Simulation summary

| Compound | Space group | Case | Theory | Lowest zone-center optical phonon frequency (negative if imaginary) [cm-1] |
|---|---|---|---|---|
| TiSi | Cmmm | - | WC | 134.6 |
| rhombohedral Al$_{2}$PAs | R3m, #160 | - | DFT (r2SCAN) | 96.29 |
| trigonal Cd$_{2}$Zn$_{2}$S$_{3}$Se | P3m1, #156 | - | Stillinger-Weber (force field) | 57.97 |
| anatase HfO$_{2}$ | - | - | DFT-PBE | 114.4 |
| monoclinic NbMoAs$_{4}$ | Cm, #8 | - | PET-MAD-S 1.6 (machine-learned potential) | 127.0 |
| trigonal In$_{4}$GaAlN$_{6}$ | P3m1, #156 | - | DFT (r2SCAN) | 51.90 |
| rhombohedral Cd$_{3}$Hg$_{4}$S$_{4}$Se$_{3}$ | R3m, #160 | - | SevenNet-l3i5+D3(BJ) (machine-learned potential) | 13.43 |
| Ba2PbSnO6 | Fm-3m | - | RPBE | -169.6 |
| hexagonal TiHfGe$_{2}$ | P-6m2, #187 | - | DFT-PBEsol | 80.84 |
| orthorhombic tridymite (SiO$_{2}$) | C222$_{1}$, #20 | (001)-plane biaxial strain: +1% | BKS (force field) | 35.63 |
| LiAgCl2 | R-3m | +1.6% uniaxial strain along [1-100] | SevenNet-l3i5 (machine-learned potential) | 63.04 |
| tetragonal Si$_{2}$GeSn | P-4m2, #115 | - | GFN1-xTB (tight binding) | 36.88 |
| MgAuAl | F-43m | on the lattice of LuAuAl | DFT (r2SCAN) | 135.0 |
| monoclinic Li$_{4}$YNbN$_{4}$ | P2/m, #10 | - | PET-OMat-S (machine-learned potential) | -227.8 |
| γ-InSe | R3m | +1.5% uniaxial strain along [11-20] | PET-MAD-S 1.6+D3(BJ) (machine-learned potential) | 36.26 |
| R8 Si | R-3, #148 | - | DFT (r2SCAN) | 152.2 |